{"formula": "BaCoNiP2", "sg": "I-4m2", "xc": "DFT (r2SCAN)", "nearest neighbours (Co–P) [Å]": 2.23, "nearest neighbours (Ni–P) [Å]": 2.23, "nearest neighbours (Ba–P) [Å]": 3.33}
{"formula": "orthorhombic Zn5Ba", "sg": "Cmcm, #63", "xc": "DFT (r2SCAN)", "nearest neighbours (Zn–Zn) [Å]": 2.56, "nearest neighbours (Ba–Zn) [Å]": 3.38}